First-principles data

| formula | case | theory | net spin on the atom (in its Voronoi cell) [electrons] | net s spin on the atom (in its PAW sphere) [electrons] | net p spin on the atom (in its PAW sphere) [electrons] | net d spin on the atom (in its PAW sphere) [electrons] |
|---|---|---|---|---|---|---|
| baddeleyite-type hafnium(IV) oxide | complex formed by a tantalum dopant on a hafnium site and a scandium dopant on a hafnium site, charge +1, spin 1/2, about C1 symmetry, nucleus: Hf with 7 O at 2.04 to 2.21 Å, 2.14 Å from the atom with the most spin | HSE | -0.013 | -0.001 | -0.001 | -0.014 |